Calculated properties

Formula & Case & Theory & Remark & Stable charge with the Fermi level at the VBM of amorphous Al2O3 [e] & Stable charge with the Fermi level at the CBM of amorphous Al2O3 [e] \\
\hline
V_O complex with 2 N replacing 2 neighboring O, near the a-Al₂O₃/a-SiO₂ interface & in the amorphous Al₂O₃, 1.2 Å away from interface 1 & DFT-HSE06 & one site in one model; shallow levels aren't counted; includes a wider rearrangement of the stack; a more oxidized form may be more stable & 3 & -4 \\